Simulation summary

Calculations on Na6O2ClBr in P4/mmm with HSE06@PBE yield a computed smallest direct gap of 3.449 eV.
With rev-vdW-DF2, we obtain for CoFe₂V in P4/mmm (+1.5% uniaxial strain along [100], other dimensions held) (remark: doubtful) a computed band gap of 0.00 eV.